- La2ScTaO7 (Imma), electrons: HSE06+SOC 300 K Seebeck coefficient when doped to 1e+18 carriers per cubic centimeter -605 μV/K, 300 K Seebeck coefficient when doped to 1e+19 carriers per cubic centimeter -408 μV/K, 300 K Seebeck coefficient when doped to 1e+20 carriers per cubic centimeter -225 μV/K, 300 K Seebeck coefficient when doped to 1e+21 carriers per cubic centimeter -62 μV/K
- barium yttrium oxide (Cmcm, No. 63), at T = 600 K: r2SCAN meta-GGA lattice thermal conductivity κL 3.5 W/mK, phonon thermal conductivity of the isotopically pure crystal 3.5 W/mK, phonon thermal conductivity for a grain size of 100 nm 2.8 W/mK, thermal diffusivity α (lattice only) 1.4 mm²/s, CV/V 2.51 MJ/(m³ K), heat-capacity-weighted phonon–phonon linewidth in per cent of frequency 4.9
- SrCaN2 (C2/m): r2SCAN meta-GGA (remark: without LO-TO splitting) top zone-centre optical mode 1498 cm^-1
- Sr2TaVO6 (I4/m): HSE06 hybrid DFT optical permittivity ε_opt 4.52, RI 2.13, birefringence magnitude 0.027, normal-incidence reflectivity from ε∞ 0.130, high-frequency polarizability α∞ 16.1 Å³ per formula unit
- ordered Mg₀.₇₅Cd₀.₂₅O (Pmn2₁, No. 31), free carriers (electrons): r2SCAN+SOC 300 K Seebeck coefficient when doped to 1e+18 carriers per cubic centimeter -354 μV/K, 300 K Seebeck coefficient when doped to 1e+19 carriers per cubic centimeter -170 μV/K, 300 K Seebeck coefficient when doped to 1e+20 carriers per cubic centimeter -49 μV/K
- ZrIrBi (F4̄3m, No. 216): r2SCAN meta-GGA highest polar LO phonon frequency 201 cm^-1
- Li2GeO3 (Cmc21), holes: HSE06+SOC 900 K Seebeck coefficient when doped to 1e+18 carriers per cubic centimeter 889 μV/K, 900 K Seebeck coefficient when doped to 1e+19 carriers per cubic centimeter 690 μV/K, 900 K Seebeck coefficient when doped to 1e+20 carriers per cubic centimeter 492 μV/K, 900 K Seebeck coefficient when doped to 1e+21 carriers per cubic centimeter 294 μV/K
- ordered Sn₀.₂₅Ge₀.₇₅O₂ (Immm, No. 71), free carriers (electrons): r2SCAN+SOC 300 K Seebeck coefficient when doped to 1e+18 carriers per cubic centimeter -314 μV/K, 300 K Seebeck coefficient when doped to 1e+19 carriers per cubic centimeter -136 μV/K, 300 K Seebeck coefficient when doped to 1e+20 carriers per cubic centimeter -36 μV/K
- ordered Ga₀.₇₅Al₀.₂₅Se (P6₃mc, No. 186): r2SCAN+rVV10 (remark: without LO-TO splitting) top zone-centre optical mode 418 cm^-1
- Ag₂SiTe₃ (Cmc2₁, No. 36), mobile holes (h⁺): HSE06+SOC 600 K Seebeck coefficient when doped to 1e+18 carriers per cubic centimeter 556 μV/K, 600 K Seebeck coefficient when doped to 1e+19 carriers per cubic centimeter 363 μV/K, 600 K Seebeck coefficient when doped to 1e+20 carriers per cubic centimeter 199 μV/K, 600 K Seebeck coefficient when doped to 1e+21 carriers per cubic centimeter 76 μV/K
- lead chlorocarbonate (P4/mbm, No. 127): r2SCAN meta-GGA √⟨u²⟩ per Cartesian component for Pb at 0 K 0.042 Å, √⟨u²⟩ per Cartesian component for C at 0 K 0.055 Å, √⟨u²⟩ per Cartesian component for O at 0 K 0.067 Å, √⟨u²⟩ per Cartesian component for Cl at 0 K 0.068 Å
- CdAlSbTe (R3m, No. 160): r2SCAN and r2SCAN+rVV10 (remark: signs depend on the cell's orientation) linear electrooptic coefficient r33 (ionic term) 0.36 pm/V, linear electrooptic coefficient r22 (ionic term) -0.14 pm/V, linear electrooptic coefficient r51 (ionic term) 0.17 pm/V, linear electrooptic coefficient r13 (ionic term) -0.15 pm/V
- LaVN₃ (P1, No. 1): r2SCAN meta-GGA Kurtz–Perry effective second-harmonic generation coefficient dKP 71.6 pm/V, max. d_SHG (all polarizations parallel) 148 pm/V, nonlinear optical Miller delta δM 0.087 pm/V
- LaBiCu₂O₂S₂ (P4mm, No. 99): r2SCAN meta-GGA nearest-neighbour bond length d(Bi–O) 2.28 Å, nearest-neighbour bond length d(Cu–S) 2.34 Å, nearest-neighbour bond length d(La–O) 2.40 Å
- TlBO2 (P41), Tl 4f7/2 core level: HSE06 hybrid DFT electron binding energy with the valence band edge Ev taken as zero 115.65 eV
- yttrium borate (Cmcm, No. 63), at T = 600 K: r2SCAN meta-GGA lattice thermal conductivity along the a axis within a single 100 nm grain 2.6 W/mK, b-axis lattice thermal conductivity of a single 100 nm grain 2.8 W/mK, lattice contribution to the thermal conductivity along c within one grain of size 100 nm 4.0 W/mK